DFT results

Formula & Space group & System & Method & Interatomic distance for the most elongated Si–Si neighbor pair under 15% tensile strain [Å] & Interatomic distance for the most elongated Si–Si neighbor pair under 18% tensile strain [Å] & Interatomic distance for the most elongated Si–Si neighbor pair under 21% tensile strain [Å] \\
\hline
elemental silicon & Fd$\bar{3}$m, No. 227 & in uniaxial strain normal to (111), lateral lattice held & r²SCAN & 2.683 & 2.778 & 2.883 \\